Task: estimate the PBEsol + Boltzmann transport with a constant mean free path result for Ga4Pt13Y6 (Im-3m, no. 229) (r²SCAN geometry) (remark: not checked against measurements).
Answer: transverse Lorentz-force magnetoresistance Δρ/ρ (mean over three axes, B × MFP = 100 T nm) 2.8 %, transverse Lorentz-force magnetoresistance Δρ/ρ (mean over three axes, B × MFP = 1000 T nm) 59 %, ordinary (orbital) longitudinal magnetoresistance averaged over three axes at a field–mean-free-path product of 100 T nm 1.3 % and ordinary (orbital) longitudinal magnetoresistance averaged over three axes at a field–mean-free-path product of 1000 T nm 25 %

Task: estimate the r2SCAN + Boltzmann transport with a constant mean free path result for RuScGe (P-62m, no. 189) (r²SCAN geometry) (remark: not checked against measurements).
Answer: transverse Lorentz-force magnetoresistance Δρ/ρ (mean over three axes, B × MFP = 100 T nm) 0.82 %, transverse Lorentz-force magnetoresistance Δρ/ρ (mean over three axes, B × MFP = 1000 T nm) 40 %, ordinary (orbital) longitudinal magnetoresistance averaged over three axes at a field–mean-free-path product of 100 T nm 0.52 % and ordinary (orbital) longitudinal magnetoresistance averaged over three axes at a field–mean-free-path product of 1000 T nm 21 %

Task: estimate the PBEsol + Boltzmann transport with a constant mean free path result for NiRhAs (P4/nmm) (r2SCAN structure) (remark: not checked against measurements).
Answer: transverse Lorentz-force magnetoresistance Δρ/ρ (mean over three axes, B × MFP = 100 T nm) 1.2 %, transverse Lorentz-force magnetoresistance Δρ/ρ (mean over three axes, B × MFP = 1000 T nm) 42 %, ordinary (orbital) longitudinal magnetoresistance averaged over three axes at a field–mean-free-path product of 100 T nm 1.1 % and ordinary (orbital) longitudinal magnetoresistance averaged over three axes at a field–mean-free-path product of 1000 T nm 29 %

Task: estimate the PBEsol + Boltzmann transport with a constant mean free path result for Pd2SrP2 (I4/mmm, no. 139) (r²SCAN geometry) (remark: not checked against measurements).
Answer: transverse Lorentz-force magnetoresistance Δρ/ρ (mean over three axes, B × MFP = 100 T nm) 0.31 %, transverse Lorentz-force magnetoresistance Δρ/ρ (mean over three axes, B × MFP = 1000 T nm) 15 %, ordinary (orbital) longitudinal magnetoresistance averaged over three axes at a field–mean-free-path product of 100 T nm 0.20 % and ordinary (orbital) longitudinal magnetoresistance averaged over three axes at a field–mean-free-path product of 1000 T nm 11 %

Task: estimate the PBEsol + Boltzmann transport with a constant mean free path result for SnPt2Y (P63/mmc, no. 194) (r²SCAN geometry) (remark: not checked against measurements).
Answer: transverse Lorentz-force magnetoresistance Δρ/ρ (mean over three axes, B × MFP = 100 T nm) 1.4 %, transverse Lorentz-force magnetoresistance Δρ/ρ (mean over three axes, B × MFP = 1000 T nm) 34 %, ordinary (orbital) longitudinal magnetoresistance averaged over three axes at a field–mean-free-path product of 100 T nm 0.94 % and ordinary (orbital) longitudinal magnetoresistance averaged over three axes at a field–mean-free-path product of 1000 T nm 24 %

Q: What does r2SCAN + Boltzmann transport with a constant mean free path give for Co2YB2 (I4/mmm, no. 139) (r²SCAN geometry) (remark: not checked against measurements)?
A: The transverse Lorentz-force magnetoresistance Δρ/ρ (mean over three axes, B × MFP = 100 T nm) is 0.34 %, the transverse Lorentz-force magnetoresistance Δρ/ρ (mean over three axes, B × MFP = 1000 T nm) is 13 %, the ordinary (orbital) longitudinal magnetoresistance averaged over three axes at a field–mean-free-path product of 100 T nm is 0.10 % and the ordinary (orbital) longitudinal magnetoresistance averaged over three axes at a field–mean-free-path product of 1000 T nm is 2.7 %.

Q: What does LAK + Boltzmann transport with a constant mean free path give for PtLu2 (Pnma, no. 62) (crystal structure from r2SCAN, cell edges b, a, c in order of increasing length) (remark: not checked against measurements)?
A: The transverse Lorentz-force magnetoresistance Δρ/ρ (mean over three axes, B × MFP = 100 T nm) is 3.0 %, the transverse Lorentz-force magnetoresistance Δρ/ρ (mean over three axes, B × MFP = 1000 T nm) is 68 %, the ordinary (orbital) longitudinal magnetoresistance averaged over three axes at a field–mean-free-path product of 100 T nm is 1.6 % and the ordinary (orbital) longitudinal magnetoresistance averaged over three axes at a field–mean-free-path product of 1000 T nm is 25 %.

Q: What does PBEsol + Boltzmann transport with a constant mean free path give for CrB-type CaSi (after r2SCAN structural relaxation, unit cell with c < a < b) (remark: not checked against measurements)?
A: The transverse Lorentz-force magnetoresistance Δρ/ρ (mean over three axes, B × MFP = 100 T nm) is 0.69 %, the transverse Lorentz-force magnetoresistance Δρ/ρ (mean over three axes, B × MFP = 1000 T nm) is 34 %, the ordinary (orbital) longitudinal magnetoresistance averaged over three axes at a field–mean-free-path product of 100 T nm is 0.27 % and the ordinary (orbital) longitudinal magnetoresistance averaged over three axes at a field–mean-free-path product of 1000 T nm is 9.8 %.

Q: What does r2SCAN+SOC + Boltzmann transport with a constant mean free path give for antiperovskite AlLa3C (r²SCAN geometry) (remark: not checked against measurements)?
A: The transverse Lorentz-force magnetoresistance Δρ/ρ (mean over three axes, B × MFP = 100 T nm) is 3.4 %, the transverse Lorentz-force magnetoresistance Δρ/ρ (mean over three axes, B × MFP = 1000 T nm) is 79 %, the ordinary (orbital) longitudinal magnetoresistance averaged over three axes at a field–mean-free-path product of 100 T nm is 1.6 % and the ordinary (orbital) longitudinal magnetoresistance averaged over three axes at a field–mean-free-path product of 1000 T nm is 18 %.

Q: What does HSE06 + Boltzmann transport with a constant mean free path give for shandite-type In2Rh3S2 (r²SCAN geometry) (remark: not checked against measurements)?
A: The transverse Lorentz-force magnetoresistance Δρ/ρ (mean over three axes, B × MFP = 100 T nm) is 0.31 %, the transverse Lorentz-force magnetoresistance Δρ/ρ (mean over three axes, B × MFP = 1000 T nm) is 14 %, the ordinary (orbital) longitudinal magnetoresistance averaged over three axes at a field–mean-free-path product of 100 T nm is 0.20 % and the ordinary (orbital) longitudinal magnetoresistance averaged over three axes at a field–mean-free-path product of 1000 T nm is 9.1 %.

Q: What does PBEsol + Boltzmann transport with a constant mean free path give for IrTe2 (C2, no. 5) (crystal structure from r2SCAN, cell edges b, a, c in order of increasing length) (remark: not checked against measurements; without dispersion, so weakly bound layers or chains may lie too far apart)?
A: The transverse Lorentz-force magnetoresistance Δρ/ρ (mean over three axes, B × MFP = 100 T nm) is 4.0 %, the transverse Lorentz-force magnetoresistance Δρ/ρ (mean over three axes, B × MFP = 1000 T nm) is 150 %, the ordinary (orbital) longitudinal magnetoresistance averaged over three axes at a field–mean-free-path product of 100 T nm is 2.4 % and the ordinary (orbital) longitudinal magnetoresistance averaged over three axes at a field–mean-free-path product of 1000 T nm is 41 %.

Q: What does r2SCAN + Boltzmann transport with a constant mean free path give for Ni3Bi2Se2 (C2/m) (r2SCAN structure, axes c < b < a) (remark: not checked against measurements)?
A: The transverse Lorentz-force magnetoresistance Δρ/ρ (mean over three axes, B × MFP = 100 T nm) is 1.4 %, the transverse Lorentz-force magnetoresistance Δρ/ρ (mean over three axes, B × MFP = 1000 T nm) is 42 %, the ordinary (orbital) longitudinal magnetoresistance averaged over three axes at a field–mean-free-path product of 100 T nm is 0.78 % and the ordinary (orbital) longitudinal magnetoresistance averaged over three axes at a field–mean-free-path product of 1000 T nm is 19 %.